DFT results

amorphous SiC0.316 (mass density 2.550 g cm⁻³)
functional: r2SCAN with HSE06's shift
remark: a learned potential made the glass; this method failed a lab check: refractive index
real part of the refractive index at 633 nm: 3.953

amorphous (Al0.72La0.28)2O3
functional: r2SCAN with HSE06's shift
remark: a learned potential made the glass
real part of the refractive index at 633 nm: 1.803

amorphous ITZO (Zn:Sn:In = 44:37:19)
functional: r2SCAN with HSE06's shift
remark: a learned potential made the glass
real part of the refractive index at 633 nm: 2.101

amorphous Zn45Ge24Sn23Ga8 oxide
functional: r2SCAN with HSE06's shift
remark: a learned potential made the glass
real part of the refractive index at 633 nm: 1.930

amorphous SiC9 (mass density 3.299 g cm⁻³)
functional: r2SCAN with HSE06's shift
remark: a learned potential made the glass; this method failed a lab check: refractive index
real part of the refractive index at 633 nm: 2.884

amorphous Zn-Zr-In-O (cation ratio Zn:Zr:In = 65:25:10)
functional: r2SCAN with HSE06's shift
remark: a learned potential made the glass
real part of the refractive index at 633 nm: 2.085

amorphous ITZO (In:Sn:Zn = 58:21:21)
functional: r2SCAN with HSE06's shift
remark: a learned potential made the glass
real part of the refractive index at 633 nm: 2.124

amorphous ITZO (Zn:In:Sn = 40:31:29)
functional: r2SCAN with HSE06's shift
remark: a learned potential made the glass
real part of the refractive index at 633 nm: 2.112

amorphous ZTO (Zn:Sn = 62:38)
functional: r2SCAN with HSE06's shift
remark: a learned potential made the glass
real part of the refractive index at 633 nm: 2.082

amorphous In-Al-Ga-Sn-O (cation ratio In:Al:Ga:Sn = 66:16:11:7)
functional: r2SCAN with HSE06's shift
remark: a learned potential made the glass
real part of the refractive index at 633 nm: 2.026

amorphous ITZO (Zn:Sn:In = 60:23:17)
functional: r2SCAN with HSE06's shift
remark: a learned potential made the glass
real part of the refractive index at 633 nm: 2.102

amorphous Ga-Zn-W-O (cation ratio Ga:Zn:W = 53:33:14)
functional: r2SCAN with HSE06's shift
remark: a learned potential made the glass
real part of the refractive index at 633 nm: 1.929

amorphous IGZO (In:Zn:Ga = 59:27:14)
functional: r2SCAN with HSE06's shift
remark: a learned potential made the glass
real part of the refractive index at 633 nm: 2.111

amorphous ITZO (In:Zn:Sn = 38:36:26)
functional: r2SCAN with HSE06's shift
remark: a learned potential made the glass
real part of the refractive index at 633 nm: 2.122

amorphous IGZO (Ga:Zn:In = 39:39:22)
functional: r2SCAN with HSE06's shift
remark: a learned potential made the glass
real part of the refractive index at 633 nm: 1.988

amorphous Sn-Zn-In-Ge-O (cation ratio Sn:Zn:In:Ge = 47:39:8:6)
functional: r2SCAN with HSE06's shift
remark: a learned potential made the glass
real part of the refractive index at 633 nm: 2.040

amorphous Sn61Ge25In14 oxide
functional: r2SCAN with HSE06's shift
remark: a learned potential made the glass
real part of the refractive index at 633 nm: 2.042

amorphous IGO (In:Ga = 70:30)
functional: r2SCAN with HSE06's shift
remark: a learned potential made the glass
real part of the refractive index at 633 nm: 2.076

amorphous Si20.9Al8.8La7O59.6N3.8
functional: r2SCAN with HSE06's shift
remark: a learned potential made the glass
real part of the refractive index at 633 nm: 1.657

amorphous Si83N17 at 2.321 g/cm³
functional: r2SCAN with HSE06's shift
remark: a learned potential made the glass; this method failed a lab check: refractive index
real part of the refractive index at 633 nm: 3.884

amorphous In-Al-Sn-O (cation ratio In:Al:Sn = 62:24:14)
functional: r2SCAN with HSE06's shift
remark: a learned potential made the glass
real part of the refractive index at 633 nm: 2.006

amorphous SiC0.816N0.224 (mass density 2.800 g cm⁻³)
functional: r2SCAN with HSE06's shift
remark: a learned potential made the glass; this method failed a lab check: refractive index
real part of the refractive index at 633 nm: 2.623

amorphous Si0.534C0.318N0.148:H (12 at.% H, mass density 2.690 g cm⁻³)
functional: r2SCAN with HSE06's shift
remark: a learned potential made the glass; this method failed a lab check: refractive index
real part of the refractive index at 633 nm: 2.688

amorphous B0.641N0.359:H (8 at.% H, mass density 2.444 g cm⁻³)
functional: r2SCAN with HSE06's shift
remark: a learned potential made the glass; this method failed a lab check: refractive index
real part of the refractive index at 633 nm: 2.657